First-principles data

Task: estimate the r2SCAN+rVV10 result for tetragonal Cs2SrCaBi2 in P-4m2, No. 115.
Answer: electric field gradient Vzz at Cs 0.38 ×10²¹ V/m², (Vxx − Vyy)/Vzz at the Cs site 0.75, magnitude of CQ(Cs) 0.031 MHz, highest-frequency Cs NQR line 0.006 MHz, electric field gradient Vzz at Sr 3.13 ×10²¹ V/m² and (Vxx − Vyy)/Vzz at the Sr site 0.00

Q: What does r2SCAN+rVV10 give for rhombohedral RbTcCl6 in R-3m, No. 166?
A: The free-carrier plasma frequency is 0.92 eV, the rms band velocity at the Fermi level is 1.76 ×10⁵ m/s, the ρλ is 105 ×10⁻¹⁶ Ω m², the smallest principal plasma frequency is 0.72 eV, the Drude plasma energy (maximum over directions) is 1.00 eV and the figure of merit ρλ along the optimal transport axis is 89.8 ×10⁻¹⁶ Ω m².

Task: estimate the r²SCAN result for tetragonal YCu2Si2 in P4/nmm, No. 129.
Answer: real part ε1 of the complex permittivity for 633 nm light 2.5 and Im(ε) at 633 nm 18

Q: What does r2SCAN+rVV10 give for triclinic C19H14F3OP in P-1, No. 2?
A: The electric field gradient Vzz at P is -2.14 ×10²¹ V/m², the (Vxx − Vyy)/Vzz at the P site is 0.90, the electric field gradient Vzz at O is 8.44 ×10²¹ V/m², the (Vxx − Vyy)/Vzz at the O site is 0.08, the magnitude of CQ(O) is 5.23 MHz and the highest-frequency O NQR line is 1.57 MHz.